Computed values

r²SCAN+rVV10 run on α-cristobalite SiO2(101) slab terminated by 4.9 single Si–OH groups per nm² of surface, etch step (*O)3Si(CF3) + H2O(g) → (*O)2Si(CF3)(OH) + *OH (H2O breaking the Si-O back bond), supercell cross-section 1.63 nm² (remark: charges from the smooth valence density) finished: Bader charge QB (reacting Si, TS) = 3.18 e, Bader charge QB (reacting H, TS) = 0.65 e